{"compound": "bare Mo(110)", "system": "Ru atom (in C5H5Ru; bonded to 5 C, and to 4 Mo of the surface) of the adsorbed product of the step RuCp2 → Ru(C5H5)* + C5H5*, coverage 0.89 per nm²", "method": "RPBE ΔSCF on r²SCAN+rVV10 geometries", "remark": "its lab check passed, but had no case like this; its calibration, in a metal, may not carry over; the product may have lower forms; less sure for a transition metal in a compound", "Ru 3d5/2 core-level binding energy (CLBE, Fermi-level reference, aligned to one measured peak) [eV]": 279.57}
{"compound": "Ta3N5", "space_group": "Cmcm", "system": "Mo at an interstitial site", "method": "r²SCAN with HSE06 band edges", "remark": "a lower state may be missing; less sure for a partly filled d or f shell; an unsure finite-size correction; a charge may not be stable", "E(6+/5+) - E_VBM [eV]": 0.78, "E_CBM - E(6+/5+) [eV]": 1.49, "E(5+/4+) - E_VBM [eV]": 0.80, "E_CBM - E(5+/4+) [eV]": 1.47}
{"compound": "cleavage of the Si–N bond of the silicon nitride cluster model Si(NH2)3-N(SiH3)2 by H2SO4 in aqueous solution", "system": "associative route in 1 M pre-associated etchant with 3 extra explicit solvent waters, an alternative to the lowest-lying route located", "method": "r²SCAN-D4/SMD//B3LYP-D4", "remark": "this method missed its lab check; ωB97M-V's Si-N barriers are far below those from measured etch rates", "overall free-energy barrier ΔG‡ (25 °C, largest climb from the reactants or any earlier minimum) [kJ mol⁻¹]": 71.9}
{"compound": "gas-phase dissociative electron attachment e⁻ + TiMe4 → TiMe3 + CH3⁻", "method": "PBE0-D3(BJ)//ωB97X-D3(BJ)", "remark": "not checked against measurements", "thermochemical threshold Eth(0 K) [eV]": 2.68}
{"compound": "clean C54 TiSi2(001) surface", "system": "Cl atom (bonded to Ta, and to Ti of the surface; one of 4 alike) of intact adsorbed TaCl5, surface concentration Γ = 0.64 nm⁻²", "method": "r²SCAN+rVV10", "remark": "the thin slab distorts; the surface is metastable, as it has a lower form; at best metastable, as a reacted form is lower", "Cl–Ta bond length [Å]": 2.66, "Cl–Ti bond length to the surface [Å]": 2.65, "height above the topmost non-hydrogen atom of the adsorbate-free surface [Å]": 2.3}
{"compound": "Pt(CH3)2(CO)2 + SiH2Cl2 → Pt(CH3)Cl(CO)2 + SiH2ClCH3 (gas-phase ligand exchange)", "method": "PBE0-D3(BJ)//ωB97X-D3(BJ)", "remark": "not checked against measurements; part of the path wasn't followed, so the barrier may be higher", "activation enthalpy at 298 K relative to the separated reactants on the singlet surface [kJ mol⁻¹]": 159.5}
{"compound": "gas-phase reaction CFCOH → CHF + CO", "method": "ωB97M(2)//PBE0-D3(BJ)", "remark": "not checked against measurements", "molar enthalpy of reaction at 298 K [kJ mol⁻¹]": 43.0}
{"compound": "diamond (C)", "system": "substitutional Ge impurity", "method": "r²SCAN with HSE06 band edges", "only stable charge state [e]": 0.00}
{"compound": "quartz (SiO2)", "space_group": "P3221", "system": "C dopant on an O site, total spin moment of 0 μB in the +2 charge state and 1 μB in the +1 charge state", "method": "HSE06", "remark": "one charge is never the lowest (negative U)", "mass-weighted lattice relaxation ΔQ between the +2 and +1 charge states [amu^½ Å]": 1.69, "peak atomic displacement for the +2/+1 charge-state pair [Å]": 0.14}
{"compound": "Σ17(223)[1-10] symmetric tilt grain boundary of fcc aluminum", "method": "RPBE", "remark": "the same calculation in r2SCAN missed its lab check", "grain-boundary energy, γGB [J/m^2]": 0.391}
{"compound": "bare Au(111) substrate", "system": "ordered monolayer of the thiol C2H6S (R-SH → RS* + ½ H2, R = ethyl), molecules packed at 5.49 per nm², 2 to a cell", "method": "rev-vdW-DF2", "remark": "without the metal adatoms that real thiolates bind; without the herringbone reconstruction", "average number of bonds between adsorbate and surface, Nb [per molecule]": 2, "avg. bond length, adsorbate S to substrate Au [Å]": 2.50}
{"compound": "gaseous Fe(CO)3", "system": "name: tricarbonyliron", "method": "ωB97M-V//ωB97X-D3(BJ)", "remark": "not checked against measurements; the double hybrid and the other functionals disagree; spin-contaminated", "EA_v [eV]": 0.93}
{"compound": "the reaction C2* → 2 C* on Co/Si-terminated CoSi(100)", "method": "optB88-vdW//rev-vdW-DF2", "remark": "the same calculation in rev-vdW-DF2 missed its lab check; the surface itself rearranges", "activation barrier relative to the adsorbed reactant [eV]": 2.10}
{"compound": "low-density amorphous InGaZnO4 (4.75 g/cm³)", "system": "O atom (bonded to 2 Ga and 1 Zn; 3.00 Å from the defect) at an O vacancy (charge +2; the missing O was bonded to 1 In, 1 Ga and 1 Zn; nearest metals Zn at 1.7 Å, In at 2.3 Å, Ga at 2.3 Å, Ga at 3.3 Å and Zn at 3.5 Å)", "method": "r2SCAN", "remark": "not checked against measurements; a learned potential made the glass; without the cell's charged background, about 0.2 eV higher per unit of positive charge; with the core hole its sign may differ", "initial-state O 1s core-level shift (CLS) from the mean O binding energy in the defect-free film [eV]": 0.29, "O 1s binding energy shift without final-state effects, relative to the same atom in the absence of the defect [eV]": 0.03}
{"compound": "first intermediate in the aqueous cleavage of the In-O bond of In(OH)2(H2O)-OZn(OH)(H2O)2 (a cluster model of an oxide of In, Ga, Zn or Sn, such as IGZO or ITO) by oxalic acid", "system": "3 further explicit waters, etchant at 1 mol/L, a path on which the metal first binds the new group; at this point: with the bond whole and a new group other than water on the metal", "method": "B3LYP-D4/C-PCM", "interatomic distance r(In-O) for the bond to the departing group [Å]": 2.154}
{"compound": "SiO2/Si(110) (model 2)", "system": "Si dangling bond (backed by three O) (charge 0; spin moment 1 μB; 3.5 Å into the amorphous SiO2 from the interface; nearest its centre are Si at 0.0 Å, O at 1.6 Å and O at 1.6 Å) in a stack", "method": "PBEsol on HSE06 geometries", "remark": "atoms' shifts narrowly missed their lab check; one small model of the interface", "mean initial-state O 1s core-electron binding energy shift (ΔCEBE) induced by the defect on 2 atoms lying 4.0 Å from its centre [eV]": 0.01}